Calculated properties

B2F2O3Sn in P31m, #157, V_O defect / r²SCAN+rVV10 with HSE06 band edges (remark: further charges may be stable) / zero-phonon line (ZPL) for hole capture at q = +1 2.92 eV / lattice relaxation energy for hole capture by the +1 charge state 1.73 eV / mean energy of the phonons coupled to hole capture by a centre of charge +1 70 meV / classical barrier height E_b for nonradiative h⁺ capture at q = +1 0.21 eV / PL band maximum ħω_max for radiative capture of a VBM hole in charge state +1 1.19 eV / emission FWHM at 300 K for hole capture in charge state +1 0.88 eV
SrGe2 in P-3m1, (01-11) surface, ending in Ge over Sr / DFT (r2SCAN) / electron work function 3.72 eV
α-quartz silicon dioxide in P3221, #154, B_Si-N_O complex / DFT (r2SCAN) (remark: B_Si–N_O(+2) has rearranged away from the named sites; the host may rearrange around B_Si–N_O(+2)) / (2+/+) thermodynamic transition level above the valence band edge -0.73 eV
wurtzite AlN in P63mc, Ca on Al's site next to Y on Al's site / DFT (r2SCAN) / (+/0) thermodynamic transition level above the valence band edge 0.10 eV / (0/−) thermodynamic transition level above the valence band edge 0.65 eV
BaSiO3 in P212121, O vacancy, site 4a at 0.24 0.08 0.9 / hybrid DFT (HSE06) (remark: further charges may be stable) / (2+/0) thermodynamic transition level above the valence band edge 3.71 eV / (2+/0) thermodynamic transition level below the conduction band edge 2.67 eV / (0/−) thermodynamic transition level above the valence band edge 6.17 eV / (0/−) thermodynamic transition level below the conduction band edge 0.21 eV
Cs2Ru(NO)Cl5·2H2O in P21/c, Cs migration by the vacancy mechanism, charge: 1, path: the easiest / HSE06 on a learned potential's paths / migration barrier E_m 0.43 eV
sillenite Bi12GeO20, H_i defect / hybrid DFT (HSE06) / (+/−) thermodynamic transition level above the valence band edge 3.00 eV / (+/−) thermodynamic transition level below the conduction band edge 0.62 eV
BaB2O4 in R3c, (11-20) surface, ending in O over O and 2 Ba / DFT (r2SCAN) / filled surface-state level above E_v 0.40 eV / energy of the lowest unoccupied surface state below the CBM 0.42 eV / scalar surface stress ½ Tr f (positive if tensile) 0.6 N/m